| formula | functional | remark | result |
|---|---|---|---|
| Al(CH3CH(CH2)CH3)3 adsorbed on Al/Co-terminated CoAl(110) | rev-vdW-DF2 | some starts fell apart, so it may be short-lived | longest carbon-hydrogen bond length in the adsorbate 1.18 Å |
| Ti(CH2)(ads) on TiSi(210) (Si-term., b < c < a) | rev-vdW-DF2 | - | longest carbon-hydrogen bond length in the adsorbate 1.14 Å |
| CH3Cl* on Si-terminated TiSi2(021) (C49 phase, cell with a < c < b) | rev-vdW-DF2 | - | longest carbon-hydrogen bond length in the adsorbate 1.10 Å; C–Cl bond distance in the adsorbate 1.80 Å |
| MoO(CH3)F3 adsorbed on Mo(110) | rev-vdW-DF2 | some starts fell apart, so it may be short-lived | longest carbon-hydrogen bond length in the adsorbate 1.16 Å; longest molybdenum-fluorine bond length in the adsorbate 2.15 Å; Mo–O bond distance in the adsorbate 2.12 Å |